Crystal  Space group  System  Method  Remark  Result
Si(110), with one H on each top Si atom  -  etch step (*Si)(*SiH)2Si• + CF3I(g) → (*Si)(*SiH)2SiI + CF3(g) (the dangling bond taking I from CF3I), 1.25 nm² cell  r2SCAN+rVV10  -  change in the cell's outward dipole (after the step, with any gaseous product gone, from the surface before the step) -0.10 e Å
ordered Hf0.5Zr0.5O2  Pc, no. 7  Ti_Hf–Al_Hf, polar orthorhombic phase, Hf and Zr in alternate (001) planes, charge -2, spin 1/2, about C1 symmetry, nucleus: O with 1 Ti at 2.07 Å, 1 Zr at 2.10 Å and 1 Hf at 2.13 Å, 2.07 Å from the atom with the most spin  PBEsol on HSE06 geometries  -  isotropic ¹⁷O hyperfine coupling a 4.60 MHz; axial ¹⁷O hyperfine coupling b (A∥ = a + 2b) -1.86 MHz; quadrupole coupling eQVzz/h of ¹⁷O 1.68 MHz; net spin on the atom (in its Voronoi cell) 0.015 electrons
OH/H-terminated Ge(100)-(2×1) (one of each per dimer, all OH on the same side of the dimer row)  -  surface O atom (bonded to H and Ge, and to Al of the adsorbate; level with the adsorbate-free surface's top heavy atom) beside the adsorbed product of the step O-H* + AlMe3 → O-AlMe2* + CH4, at a coverage of 0.78/nm²  r2SCAN+rVV10  the product may have lower forms  bond length O-H 0.97 Å; bond length O-Ge 1.89 Å; bond length O-Al (to the adsorbate) 1.97 Å
amorphous InGaZnO_x (In/Ga/Zn molar ratio 10/1/1)  -  In atom (bonded to 6 O; 3.69 Å from the defect) at an O vacancy with one H 3.1 Å away (charge -1; as H on metal; the missing O was bonded to 4 In; the metals nearest to the vacant site are In at 1.7 Å, In at 1.9 Å, In at 2.2 Å, In at 3.1 Å and In at 3.7 Å)  HSE06 on r2SCAN geometries  such values missed their lab check, which had only other elements; a learned potential made the glass; it may ionize in a larger cell; metals trap two of the electrons, and in HSE06 such forms are almost never as stable as charge +1  quadrupole coupling C_Q of ¹¹⁵In 84 MHz
solid Zr2(NMe2)8  -  hypothetical C2/c molecular crystal with 2 formula units in the primitive cell, packing taken from the Hf analog  rev-vdW-DF2  this method missed its lab check on differences between like compounds; melting and decomposition are ignored; this method overstates metal-organics' vapor pressures, on average over tenfold; a very soft mode may overstate the entropy and pressure; this functional's sublimation energies depend on the pseudopotentials  log10 of the vapor pressure in Pa (-25 °C) -0.8
anatase TiO2  I41/amd  Cr on Ti's site, charge -1, spin 3/2, about D2d symmetry, nucleus: Ti with 6 O at 1.90 to 2.01 Å, 3.01 Å from the atom with the most spin, mean of 4 alike  hybrid DFT (HSE06)  hardly checked against measurements for such a metal  principal ⁴⁷Ti hyperfine value (smallest in size) -0.77 MHz; principal ⁴⁷Ti hyperfine value (middle in size) -1.00 MHz; principal ⁴⁷Ti hyperfine value (largest in size) -1.43 MHz; core-polarization part of the isotropic ⁴⁷Ti hyperfine coupling 0.14 MHz
clean (001) surface of GaAs in the c(4×4)α reconstruction  -  reaction CCl4(g) → CCl3* + Cl* (dissociative adsorption; CCl3 goes to the As atom and Cl to the Ga atom) at the two atoms of one dimer (bare Ga and bare As), the block's central dimer, A_cell = 1.28 nm²  transition-state theory on HSE06-D3(BJ)//r2SCAN+rVV10  r2SCAN+rVV10 missed its lab check on barriers  log10 of the rate of crossing the barrier in s⁻¹ (from the gas at 1 Torr, per free site, 400 °C) 2.4; log10 of the rate of crossing the barrier in s⁻¹ (from the gas at 1 Torr, per free site, 550 °C) 2.5; log10 of the rate of crossing the barrier in s⁻¹ (from the gas at 1 Torr, per free site, 700 °C) 2.5; log10 of the rate constant of crossing the barrier in s⁻¹ (from the adsorbed state, 400 °C) 8.2; log10 of the rate constant of crossing the barrier in s⁻¹ (from the adsorbed state, 550 °C) 9.1; log10 of the rate constant of crossing the barrier in s⁻¹ (from the adsorbed state, 700 °C) 9.7
wet-etch step in which aqueous HF2⁻ cleaves SiH2(OH)-H at the Si-H bond  -  extra explicit waters: 3, etchant: 1 M, mechanism: associative  PBE0-D3(BJ)/SMD//B3LYP-D4  this method missed its lab check  Gibbs energy barrier at 25 °C (largest rise from the reactants or any minimum reached first) 50.3 kJ/mol; log10 of the Eyring rate per bond in s⁻¹ (25 °C, 1 mol/L of etchant) 4.0
cubic Y2O3  Ia-3  Ge on Y's site next to Si on Y's site, charge +2, on the Y site with 6 O at 2.25 to 2.33 Å, atom: O with 1 Ge at 1.78 Å and 2 Y at 2.36 to 2.39 Å, 1.8 Å from the defect  DFT (r2SCAN)  -  Bader charge of O (ground state) -1.36 e; change in the Bader charge of O (from the perfect crystal) 0.11 e
reaction Cu(hfac)2* + H* → Cu(hfac)* + Hhfac* on Cu(111)  -  Hhfac: hexafluoroacetylacetone (enol), hfac: hexafluoroacetylacetonate  optB88-vdW//rev-vdW-DF2  the same calculation in rev-vdW-DF2 missed its lab check; a lower path, on which other bonds change too, may exist; a lower minimum lies just before the saddle; only an estimate, as no saddle converged  activation barrier from the separately adsorbed reactants 1.10 eV
a-Ga2O3  -  Ga atom (bonded to 5 O; 2.50 Å from the defect) at an O vacancy with one H 3.0 Å away (charge -1; as H on metal; the missing O was bonded to 3 Ga; the metals nearest to the vacant site are Ga at 1.0 Å, Ga at 1.8 Å, Ga at 2.5 Å, Ga at 3.0 Å and Ga at 3.2 Å)  DFT (r2SCAN)  such values missed their lab check; a learned potential made the glass; metals trap two of the electrons; includes a lasting rearrangement of the glass  quadrupole coupling C_Q of ⁷¹Ga -12.9 MHz; field-gradient asymmetry η 0.32
SiH2Cl2* on Ni/Si-terminated NiSi(111) precovered with 2.6 PF3/nm²  -  simulation cell of 1.16 nm² in the surface plane  RPBE//rev-vdW-DF2  the same calculation in rev-vdW-DF2 missed its lab check on clean surfaces  adsorption energy (negative if bound) 0.49 eV; change in adsorption energy from the clean surface (positive if weaker) 0.29 eV
initially bare monoclinic HfO2(-111), then modified (O replaced by 2 Cl: 3.1 per nm²)  -  recoil ejection of HfCl from the surface, kick along the outward normal to the group HfCl as a whole with ligands that it shared with its neighbours, which has 4 Hf-O, 1 Hf-Cl and 1 Cl-Hf bonds to the surface and whose Hf lies 2.33 Å below the highest atom, 1.31 nm² cell at 0 K, one trajectory after a recoil of 25.31 eV  r2SCAN molecular dynamics  -  angle of its flight from the normal (as the HfClO2 comes clear) 39 degrees; kinetic energy of its lateral motion (as the HfClO2 comes clear) 1.05 eV; kinetic energy of its rotation and vibration (as the HfClO2 comes clear) 2.27 eV; kinetic energy of the slab (as the HfClO2 comes clear) 4.19 eV; largest displacement in the slab (as the HfClO2 comes clear) 0.50 Å
interstitial H in amorphous In-Ga-Sn-O with an In:Ga:Sn atomic ratio of 4:1:1  -  155-atom model no. 1, EF = E_CBM, chemical potential from ½H2  hybrid DFT (HSE06)  a learned potential made the glass; the activation energy is too high, to judge by measurements on In-Ga-Zn oxides  lowest formation energy plus long-range migration barrier (charge +1) -0.11 eV
a-SiO2 (4.1 OH/nm²)  -  band of the torsion of OH bonded to Si (mixed with the motion of the slab's own bonds; skeletal bend at Si bonded to four O; one mode per cell) at the reacting site after the step O-H* + SiMe3(NEt2) → O-SiMe2(NEt2)* + CH4, lateral cell size 1.5 nm²  r2SCAN+rVV10  such values missed their lab check in r2SCAN+rVV10; one small patch, and a learned potential made the glass; the product may have lower forms; less sure, as it couples to atoms that were held  harmonic wavenumber 787 cm-1
amorphous InGaZnO_x (In/Ga/Zn molar ratio 4/1/1)  -  In atom (bonded to 5 O and 1 H; to 5 O without the defect; 1.99 Å from the defect) at an O vacancy with one H 3.5 Å away (charge -1; as H on metal; the missing O was bonded to 2 In and 1 Ga; the metals nearest to the vacant site are In at 1.7 Å, In at 1.8 Å, In at 2.1 Å, In at 3.0 Å and In at 3.6 Å)  HSE06 on r2SCAN geometries  such values missed their lab check, which had only other elements; a learned potential made the glass; it may ionize in a larger cell; metals trap two of the electrons, and in HSE06 such forms are almost never as stable as charge +1  quadrupole coupling C_Q of ¹¹⁵In -148 MHz
acetylacetone (enol) adsorbed on bare amorphous Al2O3  -  coverage 0.90 per nm², intact  RPBE-D3//r2SCAN+rVV10  not checked against measurements; one small patch, and a learned potential made the glass; at best metastable, as a reacted form is lower in r2SCAN+rVV10  adsorption energy (negative if bound) -1.63 eV
F/NH-terminated a-Si3N4 (4.3 F/nm², 4.3 NH/nm²)  -  etch step (*N)2(*NH)SiF + HF(g) + HF(g) → (*N)(*NH)SiF2 + *NH + HF(g) (HF breaking the Si-N back bond (to *N), with a second HF as the proton's relay), fourfold-coordinated Si, initially 1.59 Å from F and 1.69/1.80/1.84 Å from its N neighbors, 1.80 Å bond dissociates, 1.16 nm² simulation cell  r2SCAN+rVV10  one patch of a glass that a learned potential made; one site of one small amorphous model; the surface is metastable, as it has a lower form  Hirshfeld charge of the reacting Si atom (at the transition state) 0.57 e
bare Ru(0001)  -  band of the rock of CH3 bonded to C (the 3rd highest in wavenumber of 4 such; 2 modes per cell) at the reacting site after the step ZnEt2 → ZnEt* + Et*, 1.0 nm² cell  rev-vdW-DF2  such values missed their lab check in r2SCAN+rVV10; the product may have lower forms  harmonic wavenumber (intensity-weighted mean) 971 cm-1
oxidation of Si(OH)3-H at its Si-H bond by H2O2 with F⁻ ions in aqueous solution  -  1 mol dm⁻³ preassociated etchant, 3 further water molecules treated explicitly, oxidation in more than one elementary step  LC-ωPBE-D3(BJ)/SMD//B3LYP-D4  this method missed its lab check  Gibbs energy of the reactant complex relative to the separated reactants (25 °C) 5.5 kJ/mol; Gibbs energy of the first transition state relative to the separated reactants (Si-O forms and 3 H transfers, 25 °C) 79.5 kJ/mol; Gibbs energy of the intermediate relative to the separated reactants (adduct, 25 °C) 54.9 kJ/mol; Gibbs energy of the second transition state relative to the separated reactants (H-O forms, Si-H breaks, O-O breaks and H transfer, 25 °C) 122.6 kJ/mol; Gibbs energy of the product complex relative to the separated reactants (25 °C) -441.8 kJ/mol
bare monoclinic WO3(001)  -  reaction WF6 → WF5* + F* (dissociative adsorption), 1.08 nm² cell  transition-state theory on r2SCAN+rVV10  this method missed its lab check on barriers  log10 of the rate of crossing the barrier in s⁻¹ (from the gas at 1 Torr, per free site, 100 °C) 2.5; log10 of the rate of crossing the barrier in s⁻¹ (from the gas at 1 Torr, per free site, 200 °C) 2.0; log10 of the rate of crossing the barrier in s⁻¹ (from the gas at 1 Torr, per free site, 300 °C) 1.7; log10 of the rate of crossing the barrier in s⁻¹ (from the gas at 1 Torr, per free site, 400 °C) 1.5; log10 of the rate constant of crossing the barrier in s⁻¹ (from the adsorbed state, 100 °C) 5.3; log10 of the rate constant of crossing the barrier in s⁻¹ (from the adsorbed state, 200 °C) 6.5
amorphous InGaZnO_x (In/Ga/Zn molar ratio 1/2/1)  -  In atom (bonded to 6 O; 3.04 Å from the defect) at interstitial H (charge +1; as a hydroxyl; nearest metals Ga at 2.4 Å, Ga at 2.5 Å, In at 2.6 Å, Ga at 2.7 Å and In at 3.0 Å)  DFT (r2SCAN)  not checked against measurements; a learned potential made the glass; without the cell's charged background, about 0.2 eV higher per unit of positive charge; with the core hole its sign may differ  initial-state In 1s binding-energy shift (relative to its element's mean in the defect-free film) -0.15 eV; initial-state In 1s binding-energy shift (relative to the same atom without the defect) 0.10 eV
bare cubic TaN(100), distorted  -  surface Ta atom (bonded to 5 N, and to Cl of the adsorbate; 0.7 Å below the adsorbate-free surface's top heavy atom; one of 2 alike) beside intact adsorbed WCl5, coverage 0.65 per nm²  RPBE ΔSCF on r2SCAN+rVV10 geometries  its lab check passed, but had no case like this; the thin slab distorts; the surface is metastable, as it has a lower form; the slab is probably too thin, so it may be 0.4 eV off  core-level Ta 4f7/2 binding-energy shift (relative to the substrate's own line) -0.03 eV
Hg-doped InP (F-43m, 6.25% of In sites substituted, 1.2×10²¹ cm⁻³)  -  periodically repeated neutral impurity, at the pure host's r2SCAN+rVV10 lattice constants, SOC not included  TASK on r2SCAN geometries  not checked against measurements  dopant scattering potential for holes (rms matrix element times cell volume, between states 0.76 Å⁻¹ apart and 0.25 eV from the band edge) 110 eV Å³
bare bixbyite In2O3(111)  -  recoil ejection of O from the surface, recoil of the topmost O atom (3 O-In bonds to the surface) at 25° to the outward normal, random open azimuth, 1.78 nm² supercell at 0 K  r2SCAN molecular dynamics  not checked against measurements; not converged with the k-mesh; from the kinematics of one elastic head-on hit from behind, so not a sputtering threshold  minimum He ion energy to give the threshold recoil 10.7 eV; minimum Ne ion energy to give the threshold recoil 6.92 eV; minimum Ar ion energy to give the threshold recoil 8.36 eV; minimum Kr ion energy to give the threshold recoil 12.7 eV; minimum Xe ion energy to give the threshold recoil 17.6 eV; minimum electron energy to give the threshold recoil 47.6 keV
2D SnGeSSe sheet with the SnS prototype structure, Ge and Se on the upper face and Sn and S on the lower face  -  PE phase, fixed FE cell  r2SCAN+rVV10  not checked against measurements  energy relative to the polar form 312.35 meV per 4-atom cell
unfunctionalized TiC(100)  -  ordered monolayer of the thiol C4H10S (R-SH → RS* + ½ H2, R = butyl), 3.57 molecules/nm², 1 per cell  BEEF-vdW on rev-vdW-DF2 geometries  this kind of calculation missed its lab check; such changes were mostly too negative  change in work function on coating -1.65 eV
monoclinic zirconia  -  Y_Zr–Ta_Zr, charge -1, spin 1/2, about C1 symmetry, nucleus: O with 1 Ta at 2.03 Å and 2 Zr at 2.09 to 2.15 Å, 2.03 Å from the atom with the most spin  hybrid DFT (HSE06)  -  isotropic ¹⁷O hyperfine coupling a 4.25 MHz; axial ¹⁷O hyperfine coupling b (A∥ = a + 2b) -2.78 MHz; quadrupole coupling eQVzz/h of ¹⁷O -1.66 MHz; field-gradient asymmetry η 0.71; net spin on the atom (in its Voronoi cell) 0.031 electrons; net s spin on the atom (in its PAW sphere) -0.001 electrons
the reaction MoF6(g) + 14/3 SiH3Cl(g) → MoSi2(s) + 7/6 SiCl4(g) + 3/2 SiF4(g) + 7 H2(g)  -  -  optB88-vdW//rev-vdW-DF2  this method missed its lab check, putting depositions too far uphill  electronic reaction energy -7.67 eV; reaction free energy with each gas at 1 bar (200 °C) -9.46 eV; reaction free energy with each gas at 1 bar (300 °C) -9.79 eV; reaction free energy with each gas at 1 bar (400 °C) -10.13 eV
amorphous indium-gallium oxide (3:1 In:Ga)  -  O atom (of a hydroxyl; neighbours In at 2.19 Å (which has 6 O), In at 2.24 Å (6 O), In at 2.48 Å (6 O); H at 0.979 Å; 0.98 Å from the defect) at interstitial H (charge +1; as a hydroxyl; nearest metals In at 2.5 Å, In at 2.7 Å, In at 2.9 Å, In at 3.0 Å and In at 3.1 Å)  HSE06 ΔSCF on r2SCAN geometries  a learned potential made the glass; without the cell's charged background, about 0.2 eV higher per unit of positive charge  core-level O 1s binding-energy shift (relative to its element's mean in the defect-free film) 1.77 eV
bare WC(0001), ending in W  -  ordered monolayer of the thiol C6H6S (R-SH → RS* + ½ H2, R = phenyl), 4.55 molecules/nm², 2 per cell  r2SCAN+rVV10 on rev-vdW-DF2 geometries  this kind of calculation missed its lab check; such changes were mostly too negative  change in work function on coating -2.44 eV
interstitial Re in amorphous Ni60Nb40  -  relaxed from the largest voids, site-averaged  PBEsol on r2SCAN geometries  the same calculation in r2SCAN missed its lab check; a learned potential made the glass; single hops understate the barrier to diffusion  barrier of the easiest single hop 1.67 eV